Calculations on VNbO₅ in Cm (-2.4% biaxial strain in the (001) plane) with DFT-r2SCAN yield a CBM effective mass of 1.83 m_0.

Calculations on Ga3Al3As5Sb in Cm (+2% biaxial strain in the (001) plane, other dimensions held) with DFT-r2SCAN yield a CBM effective mass of 0.09 m_0.

Calculations on HgMgS₁₀ in C2/m with PBE+D3(BJ) (remark: doubtful: the gap is so narrow that the bands may be inverted) yield a CBM effective mass of 0.45 m_0.

Calculations on Sn3GeSi2N8 in Imm2 with DFT (LDA) yield a CBM effective mass of 0.19 m_0.

As measured, SiO2 (amorphous) has an electron mass of 0.5 m_e (film, tunnelling effective mass, thermally grown thin oxide, Fowler-Nordheim tunnelling). With DFT (LDA), we obtain for alpha-cristobalite SiO₂ in P4₁2₁2 a CBM effective mass of 0.53 m_0.

Calculations on Sc₂Ge₂S₅ in P-3m1 with rev-vdW-DF2 yield a CBM effective mass of 0.38 m_0.

Calculations on Ga₂In₃P₃As₂ in Imm2 (-0.75% biaxial strain in the (010) plane) with DFT (LDA) yield a CBM effective mass of 0.04 m_0.

Calculations on ferroelectric TaLiO₃ (-0.5% biaxial strain in the (0001) plane) with DFT-PBE yield a CBM effective mass of 1.01 m_0.

With DFT-PBE, we obtain for Ba2AlTaO6 in Fm-3m a CBM effective mass of 0.88 m_0.

Calculations on Mo₂W₂S₇Se in Pm with r2SCAN+D3(BJ) (remark: doubtful) yield a CBM effective mass of 0.57 m_0.

With rev-vdW-DF2, we obtain for h-BN in P6₃/mmc (-0.8% uniaxial strain along [1-100]) a CBM effective mass of 0.52 m_0.

With GLLB-SC, we obtain for a free-standing 2D crystal of WS₂ (+0.5% biaxial strain in its plane) a CBM effective mass of 0.30 m_0.